formula	space group	system	method	remark	result
hydroxylated anatase TiO2(001) surface (4.7 terminal OH/nm²)	-	N atom (in C8H25N4Ti; bonded to H, 2 C and Ti; donating an H bond to O) of reacted Ti(NMe2)4 (turned into C8H25N4Ti (with H from the slab, on O)), coverage 0.78 per nm²	r2SCAN+rVV10	the real surface's full reconstruction is left out; other products may be lower	nitrogen–hydrogen bond length 1.03 Å; shortest N–C bond length 1.47 Å; distance from N to its farthest bonded C neighbor 1.48 Å; nitrogen–titanium bond length 2.21 Å; H···A contact length of the donated hydrogen bond (A = O) 1.95 Å; Δz above the uppermost heavy atom of the adsorbate-free surface 2.1 Å
gaseous GeH3(NHtBu)	-	name: (tert-butylamino)germane	binary-encounter-Bethe (BEB) theory on G0W0 levels//ωB97X-D3(BJ)	not checked against measurements	electron energy E_max at peak ionization cross section 70 eV
amorphous Ga-Zn oxide (Ga:Zn = 2:1)	-	Ga atom (bonded to 4 O; 3.44 Å from the defect) at an O vacancy with one H 3.4 Å away (charge +1; as H on metal; the missing O was bonded to 2 Ga and 1 Zn; the metals nearest to the vacant site are Ga at 1.7 Å, Ga at 2.0 Å, Zn at 2.1 Å, Ga at 3.3 Å and Zn at 3.4 Å)	LAK on r2SCAN geometries	such values missed their lab check; a learned potential made the glass	⁷¹Ga quadrupole coupling C_Q (eQV_zz/h) 15.2 MHz
SiO2 on Si(110)	-	added Cl atom (bonded to 1 Si at 2.03 Å; 2.4 Å into the amorphous SiO2 from the interface) at a Si dangling bond (backed by two O and one Si) with added Cl (charge 0; 1.8 Å into the amorphous SiO2 from the interface) in a stack	r2SCAN ΔSCF on HSE06 geometries	atoms' shifts narrowly missed their lab check; one small model of the interface	Cl 2p3/2 peak position in binding energy (zero at the Si VBM, one-point experimental calibration) 199.03 eV
SiC	F-43m	under a constant hydrostatic pressure of 4 GPa, in tension along [100], other stresses relaxed, stress and strain counted from the hydrostatic state	r²SCAN	-	strain enthalpy at 30% tensile strain 1014.5 meV/atom; strain enthalpy at 32.5% tensile strain 1171.2 meV/atom; strain enthalpy at 35% tensile strain 1330.9 meV/atom; strain enthalpy at 37.5% tensile strain 1489.8 meV/atom; strain enthalpy at 40% tensile strain 1644.1 meV/atom
Ge	No. 227	silver replacing germanium at the Shockley partial of 30° character, Burgers vector 1/6⟨112⟩, line along ⟨110⟩, glide plane (111), core structure: glide set, with its core atoms paired along the line, one defect per 16.1 Å of line	dielectric-dependent r2SCAN hybrid on r2SCAN geometries	the same calculation in r2SCAN missed its lab check in Si; an electronic state is unsure	binding energy to the dislocation in charge state -1 (positive = attractive) 1.36 eV
clean InP(110) slab	-	band of the antisymmetric C-H stretch of CH3 bonded to N (the higher in wavenumber of 2 such; 2 modes per cell) at the reacting site after the step SiMe3(NMe2) → SiMe3* + NMe2*, 1.5 nm² cell	rev-vdW-DF2	the product may have lower forms	intensity-weighted mean harmonic frequency 2960 cm^-1
outward F diffusion at the mixed Ru/Si-terminated (110) surface of CsCl-type RuSi	-	the most weakly bound atom of an adsorbed layer of 9.6 F atoms/nm² (7 per cell), with the others left on the surface, from its most stable site up to 2.15 Å deep to that on the surface	RPBE on rescaled rev-vdW-DF2 geometries	not checked against measurements; a host atom moved far off its site; metastable, as a structure with a displaced host atom lies over 1 eV lower; the saddle leads to a state with a displaced host atom; not the effective barrier, as the route passes a lower minimum that would trap the atom	E_TS − E_IS without zero-point energy 0.16 eV
(101) surface of α-cristobalite SiO2 with 4.9 Q³ silanols/nm²	-	band of the Si-O stretch of OH bonded to Si (the lower in wavenumber of 2 such; one mode per cell) at the reacting site after the step Zn-O-H* + HfCl4 → Zn-O-HfCl3* + HCl (earlier: ZnMe2 binds at O-H and loses Me as CH4, then H2O replaces the grafted group's Me with OH, releasing CH4), 1.6 nm² cell	PBEsol	not checked against measurements; the product may have lower forms	integrated IR absorption intensity per cell, polarised along the surface normal 79 km/mol
amorphous indium zinc oxide with an atomic In:Zn ratio of 1:3	-	Zn atom (bonded to 4 O; 2.95 Å from the defect) at an O vacancy (charge +2; the missing O was bonded to 1 In and 4 Zn; nearest metals Zn at 2.0 Å, Zn at 2.1 Å, Zn at 2.3 Å, In at 2.4 Å and Zn at 3.0 Å)	LAK on r2SCAN geometries	such values missed their lab check; a learned potential made the glass; includes a lasting rearrangement of the glass	⁶⁷Zn quadrupolar coupling constant C_Q 23.9 MHz
a Se vacancy near the interface of amorphous Al2O3 on monolayer WSe2	-	1.6 Å into the monolayer WSe2 from interface 1, at a site bonded to 3 W, Fermi level at the VBM of monolayer WSe2, against trigonal Se	r2SCAN+rVV10	one site in one model; not checked against measurements	defect formation energy in charge state -1 4.22 eV
interstitial H near the interface of SiO2 on relaxed Si0.75Ge0.25(001)	-	5.8 Å into the amorphous SiO2 from interface 2, bonded to 1 O at charge +1, bonded to 1 Si at charge -1	r²SCAN	one site in one model; one charge is only metastable; its depth differs with its charge; the same calculation in HSE06 missed its lab check	ε(+1/0) − E_VBM, Si0.75Ge0.25 0.80 eV; ε(0/-1) − E_VBM, Si0.75Ge0.25 -0.42 eV
initially bare tetragonal SrTiO3(001), TiO2-ended, after adsorbing 5.0 HCl per nm²	-	reaction HCl(g) → HCl(surface, split or whole), 1.21 nm² cell	r2SCAN+rVV10	not checked against measurements; a rebuilt layer, which a real surface needn't reach	average reaction energy from zero to this coverage -1.75 eV; mean energy change of the reaction on going from 2.5 nm⁻² to this coverage -1.66 eV
SiF2CH3/C54-TiSi2(131) (Si/Ti-terminated, axis convention a < b < c)	-	-	RPBE//rev-vdW-DF2	the same calculation in rev-vdW-DF2 missed its lab check	formation energy (gas-phase reference states: CH4, SiH4, HF, H2) -2.56 eV
cadmium-doped cubic BN (space group F-43m), 6.25% B-site substitution, 5.3×10²¹ cm⁻³	-	periodic array of neutral dopants, at the undoped r2SCAN lattice, no spin-orbit coupling	HSE06 on r2SCAN geometries	not checked against measurements; its carriers are neither clearly free nor bound; the valence band edge is ill-defined	calculated mean energy of the lowest minority-spin impurity band in the gap above the valence band edge 0.38 eV; calculated E_IB,bottom − E_V for the lowest minority-spin impurity band in the gap 0.14 eV; calculated maximum energy of the lowest minority-spin defect band in the gap above the valence band edge 1.21 eV; occupancy of the lowest minority-spin impurity band in the band gap 96 %; Cd contribution to the lowest impurity band within the band gap, minority-spin channel 24 %; contribution from atoms neighbouring the Cd impurity to the lowest-lying minority-spin defect band in the gap 48 %
Si on C's site near the interface of nitrided SiO2 on the polar faces of 4H-SiC	-	0.4 Å into the 4H-SiC from interface 2, the C face, (000-1), of 4H-SiC against nitrided SiO2, at a site bonded to 1 O + 3 Si	HISS	one site in one model; shallow levels aren't counted; includes a wider rearrangement of the stack	lowest-formation-energy charge state with the Fermi level at the valence band edge of 4H-SiC 2 e; stable charge state at the CBM of 4H-SiC 0.00 e
clean wurtzite ZnO(10-10)	-	ordered monolayer of the phosphonic acid C12H11O3P (R-PO(OH)2 → RPO3H* + H*, R = biphenyl-4-yl, H* on a surface anion), 3.98 molecules per nm², 2 per cell	r2SCAN+rVV10 on rev-vdW-DF2 geometries	this kind of calculation missed its lab check; such changes were mostly too negative; protons moved, so the layer isn't quite the equation's product	work function change upon coating (vacuum level shift, no band bending) -0.47 eV
TiN(111), with a full layer of NH in the places of the next N	-	etch step *NH + HF(g) → F (on 1 Ti) + *NH-H (HF splitting its H-F bond), 0.93 nm² cell	transition-state theory on rev-vdW-DF2//r2SCAN+rVV10	not checked against measurements; a lower path may exist; a surface atom is also pulled from its site	log10 of the reaction rate per free site (s⁻¹) from the gas at 1 Torr and 25 °C -4.5; log10 of the reaction rate per free site (s⁻¹) from the gas at 1 Torr and 250 °C -1.5; log10 of the reaction rate per free site (s⁻¹) from the gas at 1 Torr and 600 °C 0.1; log10 of the first-order rate constant in s⁻¹ for reaction of the adsorbed reactant at 25 °C -1.0; log10 of the first-order rate constant in s⁻¹ for reaction of the adsorbed reactant at 250 °C 4.7; log10 of the first-order rate constant in s⁻¹ for reaction of the adsorbed reactant at 600 °C 7.6
cadmium telluride (CdTe)	-	Na–H complex (Na_Cd–H_i), charge 0, C3v symmetry, local vibrational mode: the 2nd highest of 4, a bend or wag of H across its bond to Te, 2-fold degenerate	r²SCAN	-	harmonic vibrational frequency 380 cm^-1; harmonic wavenumber for a supercell of 64 lattice sites with single-k-point sampling 384 cm^-1; harmonic frequency with the defect's H replaced by D 272 cm^-1
P21/c monoclinic HfO2 with 12.5% La and 6.25% Si cation-site substitution and 3.12% compensating O-site vacancies	-	stress-free, one quasi-random Hf26La4Si2O62 cell	r2SCAN+rVV10	a more distorted form of the stress-free monoclinic phase is lower	average AIM (Bader) charge of La 2.15 e; average AIM (Bader) charge of Hf 2.71 e; average AIM (Bader) charge of Si 3.30 e; average AIM (Bader) charge of O -1.38 e
clean GaN(10-10)	-	ordered monolayer of C6H6O (R-OH → RO* + H*, R = phenyl, H* on a surface anion)	BEEF-vdW on rev-vdW-DF2 geometries	not checked against measurements; a small difference, which magnifies errors	differential reaction energy per molecule from 2.43 to 3.04 molecules/nm² (negative = favorable) -2.9 eV; differential reaction energy per molecule from 3.04 to 4.06 molecules/nm² (negative = favorable) -1.5 eV
O_i point defect near the interface of a-HfO2 on a-InGa3Zn2O8	-	5.9 Å into the amorphous InGa3Zn2O8 from interface 1, bonded to 1 Ga + 1 O + 1 Zn at charge 0, bonded to 3 Ga at charge -2, Fermi level at the VBM of amorphous InGa3Zn2O8, against O2 molecules	HISS	one site in one model; includes a wider rearrangement of the stack; not converged with the cell's size; its depth differs with its charge; not checked against measurements	defect formation energy in charge state -2 5.79 eV
CH2OH(ads) on Rh(111) precovered with cyclopentadienyl (Cp) groups at 1.9 per nm²	-	1.57 nm² cell	RPBE//rev-vdW-DF2	the same calculation in rev-vdW-DF2 missed its lab check on clean surfaces; the clean surface's cell may differ in width	adsorption energy difference from the bare surface (positive if weaker) 0.16 eV
non-crystalline InGaZnO4 formed by cooling at 270 kelvin per picosecond	-	O atom (bonded to 3 In and 1 Zn; 3.23 Å from the defect) at an O vacancy with one H 2.3 Å away (charge -1; as H on metal; the missing O was bonded to 2 In and 2 Zn; the metals nearest to the vacant site are Zn at 1.6 Å, In at 1.8 Å, Zn at 1.9 Å, In at 2.3 Å and Ga at 3.4 Å)	HSE06 on r2SCAN geometries	such values missed their lab check; a learned potential made the glass; it may ionize in a larger cell; metals trap two of the electrons, and in HSE06 such forms are almost never as stable as charge +1	NQCC C_Q for ¹⁷O -2.22 MHz